DFT results

Calculations on C2 Co3 Mg2 Ni3 (Pmmm, no. 47) with r2SCAN yield a formation energy of -0.06 eV/atom. With PBE, we obtain for D022 tantalum trialuminide a density of 6.802 g/cm³, a mean distance to the nearest neighbour of 2.731 Å, a lattice constant a of 3.862 Å, a lattice constant c of 8.574 Å and a mean distance from the Ta site to its 12 nearest neighbours of 2.834 Å. In the lab, TaAl3 (I4/mmm) shows a density of 7.02 g/cm³ (given as specific gravity) and a = 3.84 Å (tI8).